DFT results

formula & symmetry & system & theory & remark & ω_max(Γ) [cm^-1] \\
\hline
tetragonal HgIn2Se4 & I-4, #82 & under biaxial strain of -0.75% in the (001) plane & PBE & without LO-TO splitting & 203 \\
WC-type NbN & P-6m2 & +3.6% shear strain between [1-100] and [11-20] & PET-OMat-S (machine-learned potential) & without LO-TO splitting & 540 \\